Computed values

Crystal, Symmetry, Theory, Remark, Result
Cd3ZnTe2S2, "Pmm2, no. 25", TASK, -, electron effective mass 0.17 m_e
LiLaCoAl2, "P4/mmm, no. 123", SevenNet-l3i5 (machine-learned potential), without LO-TO splitting, highest zone-center phonon 488 cm-1